DFT results

When a B interstitial (B$_\text{i}$) in W (wolfram) (in the lowest form on its migration path) is calculated with r²SCAN (remark: the same calculation in PBEsol missed its lab check), the relaxation volume is 9.6 Å³.
We ran DD-r2SCAN on the H–P complex (H$_\text{i}$–P$_\text{Si}$) in alpha-quartz silicon(IV) oxide [P3$_2$21] (in its lowest form at each charge) (remark: not checked against measurements) and found that its relaxation volume (charge 0) is 3.9 Å³, its slope of the formation energy with tensile biaxial strain in the (001) plane (charge 0) is -8 meV/%, its slope of the formation energy with tensile strain under uniaxial stress along [100] (charge 0, minimum over orientations) is -31 meV/% and its slope of the formation energy with tensile strain under uniaxial stress along [100] (charge 0, maximum over orientations) is 27 meV/%.
When F on O's site next to Ti on Hf's site in HfO2 [Pca21] (in its lowest form at each charge) is calculated with HSE06 (remark: not checked against measurements), the relaxation volume (charge 0) is -1.0 Å³.
We ran PBEsol on Si at a substitutional site (Si$_\text{Ti}$) in α-titanium [P6$_3$/mmc] (remark: this method missed its lab check) and found that its relaxation volume is -6.5 Å³, its slope of the formation energy with tensile biaxial strain in the (001) plane is 55 meV/% and its slope of the formation energy with tensile strain under uniaxial stress along [100] is 16 meV/%.
We ran r²SCAN on the vacancy–O complex (V$_\text{Si}$–O$_\text{N}$) in sinoite (disilicon dinitride oxide) (in its lowest form at each charge) (remark: not checked against measurements) and found that its relaxation volume (charge +1, Fermi level at the valence band top) is -11.8 Å³, its relaxation volume (charge +1, Fermi level at the conduction band bottom) is -1.1 Å³, its slope of the formation energy with tensile biaxial strain in the (001) plane (charge +1, Fermi level at the valence band top) is 306 meV/% and its slope of the formation energy with tensile strain under uniaxial stress along [100] (charge +1, Fermi level at the valence band top) is 104 meV/%.
When a N interstitial (N$_\text{i}$) in m-zirconium(IV) oxide (in the lowest form on its migration path) is calculated with HSE06 (remark: not checked against measurements), the relaxation volume (charge +3, Fermi level at the valence band top) is 8.8 Å³ and the relaxation volume (charge +3, Fermi level at the conduction band bottom) is 7.1 Å³.
We ran DD-r2SCAN on the H–vacancy complex (H$_\text{i}$–V$_\text{Sc}$) in C-type scandium sesquioxide (in its lowest form at each charge) (remark: the pair may not be bound; not checked against measurements) and found that its relaxation volume (charge -4, Fermi level at the valence band top) is 15.9 Å³, its relaxation volume (charge -4, Fermi level at the conduction band bottom) is 10.7 Å³, its slope of the formation energy with tensile biaxial strain in the (001) plane (charge -4, Fermi level at the valence band top) is -211 meV/%, its slope of the formation energy with tensile strain under uniaxial stress along [110] (charge -4, Fermi level at the valence band top, minimum over orientations) is -111 meV/% and its slope of the formation energy with tensile strain under uniaxial stress along [110] (charge -4, Fermi level at the valence band top, maximum over orientations) is -52 meV/%.
When F on O's site next to N on O's site in MgO [Fm-3m] (in its lowest form at each charge) is calculated with r²SCAN (remark: the pair may not be bound; not checked against measurements), the relaxation volume (charge +2, Fermi level at the valence band top) is 7.6 Å³ and the relaxation volume (charge +2, Fermi level at the conduction band bottom) is 27.2 Å³.
We ran r²SCAN on Si on Al's site next to a vacancy of O in θ-Al2O3 [C2/m] (in its lowest form at each charge) (remark: not checked against measurements) and found that its relaxation volume (charge 0) is -2.7 Å³.
We ran r²SCAN on Mn at a substitutional site (Mn$_\text{Al}$) in Al (aluminium) (remark: the same calculation in PBEsol missed its lab check) and found that its relaxation volume is -4.1 Å³, its slope of the formation energy with tensile biaxial strain in the (111) plane is 28 meV/% and its slope of the formation energy with tensile strain under uniaxial stress along [100] is 8 meV/%.
When substitutional Nb on the Si site (Nb$_\text{Si}$) in TiSi$_2$ (titanium disilicide) [Fddd] (with a the shortest axis and c the longest) is calculated with r²SCAN, the relaxation volume (192-site supercell) is 8.7 Å³, the distance from the defect atom to the nearest Ti atom is 2.61 Å, the displacement of the Nb defect atom from the center of its site is 0.19 Å and the Bader charge of the Nb defect atom is 0.44 e.
We ran r²SCAN on a Cl interstitial (Cl$_\text{i}$) in CaSi (calcium monosilicide) [Cmcm] and found that its relaxation volume (192-site supercell) is 28.3 Å³, its distance from the defect atom to the nearest Ca atom is 2.55 Å and its Bader charge of the Cl defect atom is -0.91 e.
We ran r²SCAN on Sc vacancy in Al2Sc [Fd-3m] and found that its relaxation volume (96-site supercell) is -1.3 Å³.
When Fe on Si's site in 3C-SiC [F-43m] (in its lowest form at each charge) is calculated with DD-r2SCAN (remark: not checked against measurements), the relaxation volume (charge -1, Fermi level at the valence band top) is 4.8 Å³, the relaxation volume (charge -1, Fermi level at the conduction band bottom) is 5.1 Å³, the slope of the formation energy with tensile biaxial strain in the (001) plane (charge -1, Fermi level at the valence band top) is -94 meV/% and the slope of the formation energy with tensile strain under uniaxial stress along [110] (charge -1, Fermi level at the valence band top) is -50 meV/%.
When B on Si's site next to Sb on Si's site in diamond cubic Si [Fd-3m] (in its lowest form at each charge) is calculated with DD-r2SCAN, the relaxation volume (charge 0) is -5.6 Å³, the slope of the formation energy with tensile biaxial strain in the (001) plane (charge 0) is 44 meV/%, the slope of the formation energy with tensile strain under uniaxial stress along [110] (charge 0, minimum over orientations) is 16 meV/% and the slope of the formation energy with tensile strain under uniaxial stress along [110] (charge 0, maximum over orientations) is 26 meV/%.
When the O–Mg complex (O$_\text{i}$–Mg$_\text{Zn}$) in InGaZnO$_4$ (indium gallium zinc oxide) [P2/m] (with its cations ordered, in its lowest form at each charge) is calculated with HSE06 (remark: not checked against measurements), the relaxation volume (charge -2, Fermi level at the valence band top) is 5.2 Å³, the relaxation volume (charge -2, Fermi level at the conduction band bottom) is -2.2 Å³, the slope of the formation energy with tensile biaxial strain in the (001) plane (charge -2, Fermi level at the valence band top) is -278 meV/% and the slope of the formation energy with tensile strain under uniaxial stress along [100] (charge -2, Fermi level at the valence band top) is -61 meV/%.